Compound & Case & Method & Remark & Harmonic vibrational wavenumber ν̃ [cm^-1] \\
\hline
OH-terminated α-cristobalite SiO$_{2}$(101) with 4.9 single Si-OH groups per nm² & band of the Mo-O stretch of O bonded to Mo and Si (mixed with the Si-O stretch of O bonded to Mo and Si; one mode per cell) at the reacting site before the step O-MoCl4* + H2S → O-MoCl3(SH)* + HCl (earlier: MoCl5 binds at O-H and loses Cl as HCl), in-plane cell area of 1.6 nm² & GGA-PBEsol & such values missed their lab check in r2SCAN+rVV10 & 950 \\